Simulation summary

## HfW in Cmmm, (100) surface, 6.7 Å film
LDA results
WF: 3.8 eV

## Rb$_{2}$CdICl$_{3}$ in Immm
GGA-PBE results
remark: doubtful: the cell and its end members may not have kept one structure
mixing enthalpy with respect to I4/mmm Rb$_{2}$CdCl$_{4}$ and I4/mmm Rb$_{2}$CdI$_{4}$: 52.62 meV/atom

## rutile SnO$_{2}$ in P4$_{2}$/mnm, (101)-oriented surface, film thickness 10.8 Å
revPBE+D3(BJ) results
electron affinity (EA): 6.5 eV
experiment: SnO2 (P42/mnm): electron affinity 4.9 eV

## ordered GaSe$_{0.5}$S$_{0.5}$ in P$\bar{6}$m2, Bi$_\text{S}$ defect, 1/8 substitution
rev-vdW-DF2 results
computed largest spacing between adjacent energy levels near the Fermi level: 0.849 eV
computed E$_{LUMO}$ − E$_{HOMO}$: 0.000 eV

## HfZrSnSe6 in Cm, sheet, 1 layer
PET-OMat-S (machine-learned potential) results
remark: doubtful: it includes the strain energy of another functional's geometry
formation energy: -1.0 eV per atom

## SnGe$_{2}$Bi$_{3}$Sb$_{3}$Se$_{12}$, sheet
revPBE results
WF: 5.3 eV

## 15R-SiC
LDA results
lattice parameter a: 3.058 Å
unit-cell parameter c: 37.52 Å
experiment: a = 3.08, c = 37.82 Å (15R)

## Co2PBr in P-6m2, (11-20) surface, 8.1 Å film
GGA-PBEsol results
density of states within about 0.2 eV of the Fermi energy: 0.786 states/eV per atom

## In$_{2}$GaSe$_{2}$S in Cm, sheet, 1 layer thick
PBE+D3(BJ) results
formation energy: -0.5 eV per atom

## ordered In$_{0.2}$Ga$_{0.8}$Sb in R3m, (11$\bar{2}$0)-oriented surface, film thickness 8.8 Å
GGA-PBEsol results
average nearest-neighbor distance: 2.659 Å
distance between the top and bottom atomic planes of the slab: 7.738 Å
minimum interatomic distance: 2.628 Å

## HfZrTi$_{2}$O$_{8}$ in I$\bar{4}$m2, (100)-oriented surface, film thickness 3.4 Å
GGA-PBE results
valence band maximum below the vacuum level: 7.0 eV

## InAlO$_{3}$ in R3c
GGA-PBE results
atomic volume: 11 A^3/atom

## (11-20) Ge3SSeTe surface in No. 156, slab thickness = 4.0 Å
AM05 results
electron affinity (EA): 3.8 eV

## ordered Ga$_{0.125}$Al$_{0.875}$ in Cmmm
GGA-PBEsol results
density of states within about 0.4 eV of the Fermi energy: 0.388 states/eV per atom

## HfGeSi4N8 in Pm
PET-MAD-S 1.6+D3(BJ) (machine-learned potential) results
formation energy: -1.2 eV per atom

## CaCd$_{3}$ in Pm$\bar{3}$m, (111)-oriented surface, film thickness 13.2 Å
revPBE results
remark: doubtful
density of states within about 0.2 eV of the Fermi energy: 0.530 states/eV per atom

## ordered PdGe$_{0.5}$Si$_{0.5}$ in Pmn2$_{1}$, (100)-oriented surface, film thickness 3.5 Å
r²SCAN results
density of states within about 0.2 eV of the Fermi energy: 0.399 states/eV per atom

## ordered Hf$_{0.75}$Zr$_{0.25}$C in R$\bar{3}$m
GGA-PBE results
lattice parameter a: 3.297 Å
unit-cell parameter c: 32.31 Å

## VO2 in I41/amd
LDA results
magnetic moment: 0.3 μB per atom

## alpha-Bi$_{2}$Pd in C2/m, (001)-oriented surface, film thickness 11.2 Å
GGA-PBEsol results
remark: doubtful: it includes the strain energy of another functional's geometry
surface energy γ: 0.5 J/m^2

## SnSi$_{3}$CGe$_{3}$ in Cm, (010)-oriented surface, film thickness 11.4 Å
vdW-DF results
computed E$_{gap}$: 0.0 eV

## TiMoN in I$\bar{4}$m2
MACE-MPA-0 (machine-learned potential) results
remark: without LO-TO splitting
highest optical phonon frequency at Γ: 592 cm^-1

## α-Ga$_{2}$O$_{3}$ in R$\bar{3}$c, (0001)-oriented surface, film thickness 4.5 Å
PET-MAD-S 1.6 (machine-learned potential) results
surface energy γ: 1.3 J/m^2

## In$_{2}$Ga$_{2}$SSe$_{3}$ in Cm
r2SCAN+D3(BJ) results
formation energy: -0.7 eV per atom

## antifluorite Li$_{2}$Se in Fm$\bar{3}$m, (111)-oriented surface, film thickness 13.7 Å
PBEsol+D3(BJ) results
valence band maximum below the vacuum level: 4.4 eV

## CdHgMg$_{2}$Se$_{4}$ in Pmm2
r²SCAN results
computed E$_{gap}$: 1.4 eV

## Zr5Ge3 in P63/mcm
GGA-PBE results
density of states within about 0.4 eV of the Fermi energy: 0.556 states/eV per atom

## Hf$_{2}$CSi in Imm2, O$_\text{C}$ defect, 1/8 substitution
r²SCAN results
density of states within about 0.4 eV of the Fermi energy: 0.548 states/eV per atom

## SrSbBr in Fdd2, (100)-oriented surface, film thickness 4.9 Å
PBE0@PBE results
remark: doubtful: the cells may differ in a second way, such as a distortion that only some of them made, so their differences needn't come from the stated change
computed E$_{gap}$: 1.5 eV

## ordered TiS$_{1.5}$Se$_{0.5}$ in P3m1, neutral V$_\text{Ti}$ defect (next to 6 S), supercell size: 24 atoms
optB86b-vdW results
remark: doubtful: the average over energy may be far from the value at the Fermi level itself, and can even change the other way
density of states within about 0.4 eV of the Fermi energy: 0.426 states/eV per atom

## Pd$_{2}$LiBi in Fm$\bar{3}$m, (110)-oriented surface, film thickness 9.1 Å
GGA-PBEsol results
average nearest-neighbor distance: 2.670 Å
distance between the top and bottom atomic planes of the slab: 7.571 Å
minimum interatomic distance: 2.581 Å

## B2O3 in R-3c, sheet, 4 layers
r2SCAN+rVV10 results
valence band maximum below the vacuum level: 7.5 eV